Calculated properties

- gas-phase abstraction Mo(PhMe)2 + H → Mo(cyclo[C(CH2)CHCHCHCHCH])(PhMe) + H2: r2SCAN-D4//ωB97X-D3(BJ) (remark: the same calculation in ωB97M-V missed its lab check on transition metals' reaction enthalpies) Δ_rH(298 K) -79.6 kJ mol⁻¹
- gas-phase abstraction reaction of SiH(CH₃)₃ with CF₃ to give Si(CH₃)₃ and CHF₃: ωB97M-V//ωB97X-D3(BJ) Δ_rH(298 K) -45.4 kJ mol⁻¹, ΔG of reaction at 100 °C and 1 bar -45.6 kJ mol⁻¹, ΔG of reaction at 200 °C and 1 bar -45.5 kJ mol⁻¹, ΔG of reaction at 300 °C and 1 bar -45.2 kJ mol⁻¹, ΔG of reaction at 400 °C and 1 bar -44.9 kJ mol⁻¹
- protolytic elimination of HF from Ru(OH)F₄ + H₂O to form Ru(OH)₂F₃ in the gas phase: ωB97M-V//ωB97X-D3(BJ) (remark: this method missed its lab check on transition metals' reaction enthalpies) Δ_rH(298 K) -28.9 kJ mol⁻¹, ΔG of reaction at 100 °C and 1 bar -17.7 kJ mol⁻¹, ΔG of reaction at 200 °C and 1 bar -14.8 kJ mol⁻¹, ΔG of reaction at 300 °C and 1 bar -11.9 kJ mol⁻¹, ΔG of reaction at 400 °C and 1 bar -9.1 kJ mol⁻¹
- protolytic elimination of HN(CH₃)₂ from SiH₃N(CH₃)₂ + CH₃C(O)OH to form SiH₃OC(CH₃)(O) in the gas phase: PBE0-D3(BJ)//ωB97X-D3(BJ) Δ_rH(298 K) -30.0 kJ mol⁻¹
- the gas-phase abstraction Ru(cymene)(chd) + CH3 → Ru(cyclo[CH2CHCHCHCHCH])(cymene) + CH4, chd: 1,3-cyclohexadiene, cymene: p-cymene: PBE0-D3(BJ)//ωB97X-D3(BJ) (remark: the same calculation in ωB97M-V missed its lab check on transition metals' reaction enthalpies) Δ_rH(298 K) -78.0 kJ mol⁻¹
- gas-phase ligand exchange Ta((CH3)3CN)(N(CH3)2)3 + Al(CH3)2Cl → Ta((CH3)3CN)(N(CH3)2)2Cl + Al(N(CH3)2)(CH3)2: PW6B95-D3(BJ)//ωB97X-D3(BJ) (remark: not checked against measurements) Δ_rH(298 K) -18.5 kJ mol⁻¹
- gas-phase abstraction reaction of Si(CH₃)₄ with CH₃ to give Si(CH₂)(CH₃)₃ and CH₄: PBE0-D3(BJ)//ωB97X-D3(BJ) Δ_rH(298 K) -14.7 kJ mol⁻¹
- vapor-phase protonolysis of Ta(N(CH₃)₂)5 with HI, yielding Ta(N(CH₃)₂)4I + HN(CH₃)₂: PW6B95-D3(BJ)//ωB97X-D3(BJ) (remark: the same calculation in ωB97M-V missed its lab check on transition metals' reaction enthalpies) Δ_rH(298 K) -93.7 kJ mol⁻¹
- gas-phase abstraction reaction of Nb(CH₃)₃Cl₂ with OH to give Nb(CH₂)(CH₃)₂Cl₂ and H₂O: ωB97M-V//ωB97X-D3(BJ) (remark: this method missed its lab check on transition metals' reaction enthalpies; a species has a lower, rearranged form) Δ_rH(298 K) -84.4 kJ mol⁻¹, ΔG of reaction at 100 °C and 1 bar -91.6 kJ mol⁻¹, ΔG of reaction at 200 °C and 1 bar -93.9 kJ mol⁻¹, ΔG of reaction at 300 °C and 1 bar -96.2 kJ mol⁻¹, ΔG of reaction at 400 °C and 1 bar -98.6 kJ mol⁻¹
- gas-phase abstraction WH2Cp2 + CF3 → WHCp2 + CHF3: PBE0-D3(BJ)//ωB97X-D3(BJ) (remark: the same calculation in ωB97M-V missed its lab check on transition metals' reaction enthalpies; strong spin-orbit coupling is left out) Δ_rH(298 K) -128.9 kJ mol⁻¹
- protolytic elimination of CH₄ from B(CH₃)₃ + CH₃CH₂OH to form B(CH₃)₂(OCH₂CH₃) in the gas phase: PBE0-D3(BJ)//ωB97X-D3(BJ) Δ_rH(298 K) -137.9 kJ mol⁻¹
- protolytic elimination of HCl from WCl₅ + PH₃ to form W(PH₂)Cl₄ in the gas phase: ωB97M-V//ωB97X-D3(BJ) (remark: this method missed its lab check on transition metals' reaction enthalpies; strong spin-orbit coupling is left out) Δ_rH(298 K) 34.6 kJ mol⁻¹, ΔG of reaction at 100 °C and 1 bar 32.7 kJ mol⁻¹, ΔG of reaction at 200 °C and 1 bar 31.7 kJ mol⁻¹, ΔG of reaction at 300 °C and 1 bar 30.4 kJ mol⁻¹, ΔG of reaction at 400 °C and 1 bar 28.9 kJ mol⁻¹